{"compound": "TiSiC2", "space_group": "P63mc, No. 186", "method": "PET-OMat-S (machine-learned potential)", "lowest zone-center optical phonon frequency (negative if imaginary) [1/cm]": 101.4}
{"compound": "hcp copper", "system": "-2% isotropic strain within the (0001) plane", "method": "DFT (PBEsol)", "lowest zone-center optical phonon frequency (negative if imaginary) [1/cm]": 103.0}